First-principles data

Crystal & Symmetry & System & lab value & Theory & Remark & Result \\
\hline
TiMoN & P4/nmm & with the lattice vectors of HfMoN & - & r2SCAN & - & mean distance to the nearest neighbour 2.101 Å; mean distance from the Ti site to its 5 nearest neighbours 2.213 Å \\
HfSn2S4Se2 & P-3m1 & - & - & HISS & - & calculated smallest direct gap 2.305 eV \\
rock-salt LaO & Fm-3m & +3% biaxial strain in the (001) plane & unstrained LaO (NaCl type, Fm-3m): band gap 0 eV (metallic, no gap) & r2SCAN & - & calculated band gap 0.00 eV \\
SrLi2GeS2Se2 & C2 & (001)-plane biaxial strain: +2%, cell clamped out of plane & - & PBEsol & without LO-TO splitting & highest zone-center phonon frequency 368 cm⁻¹ \\
ordered AlP0.6As0.4 & Cm & - & - & revTPSS & doubtful: it includes the strain energy of another functional's geometry & formation energy -0.53 eV per atom \\
LiFeCl6 & P-1 & - & - & PBEsol & - & transverse speed of sound in a polycrystal 1.971 km/s; elastic Debye temperature 241.2 K \\
B5P3Sb2 & R3m & +1% biaxial strain in the (0001) plane & - & PBEsol & without LO-TO splitting & highest zone-center phonon frequency 780 cm⁻¹ \\
YSc3C2Te2 & P3m1 & - & - & SevenNet-0 (machine-learned potential) & without LO-TO splitting & highest zone-center phonon frequency 420 cm⁻¹ \\
NaSrAlF6 & P312 & - & - & r2SCAN & doubtful: two programs disagree under PBEsol; without LO-TO splitting & highest zone-center phonon frequency 566 cm⁻¹ \\
K2BiIO6 & Fm-3m & - & - & PBEsol+D3(BJ) & doubtful: it includes the strain energy of another functional's geometry & formation energy -1.15 eV per atom \\
CsYTe2 & P63/mmc & - & - & LDA & - & volume 36.2 Å³ per atom \\
CdSe & R3m & -3% uniaxial strain along [1-100] & - & r2SCAN & - & lowest optical phonon at the zone centre (negative if imaginary) 23.12 cm⁻¹ \\
Ag3SO4F & P-43m & under 8 GPa pressure & - & HSE06+BSE & - & binding energy of the lowest direct exciton 0.737 eV; refractive index at 589 nm with excitons 1.891 \\
CdIrNiPb & F-43m & - & - & SevenNet-0 (machine-learned potential) & - & volume 17.4 Å³ per atom \\
Ca2Rh3Ni & R-3m & - & - & r2SCAN+rVV10 & - & formation energy -0.38 eV per atom \\
ordered Ba0.5Ca0.5IrGe3 & Amm2 & under 9 GPa pressure & - & r2SCAN & - & calculated band gap 0.00 eV \\